Within HSEsol, Ba2RuNbO6 (P4/mmm) (at 7.5 GPa) is found to have a magnetic moment of 0.11 μB/atom. Within DFT (PBE), InBAl2N4 (Pm, monoclinic) is found to have a computed band gap of 1.99 eV. AgCu5Sn2 (Pm, monoclinic) (-2% biaxial strain in the (010) plane) was studied in DFT (PBE) (remark: doubtful), where its density of states within about 0.2 eV of the Fermi level equals 0.264 states/eV per atom. Within DFT (PBE), InCuSc2O4 (P-6m2, hexagonal) is found to have a lowest optical phonon at the zone centre (negative if imaginary) of 40.44 cm⁻¹.